crystal  space group  functional  result
PtCuGa3  P3m1  r²SCAN+rVV10  top edge of the filled d states -2.57 eV
Rb2LiCoF6  P-3m1  r²SCAN+U  density 4.01 g/cm³; energy above competing phases 26 meV/atom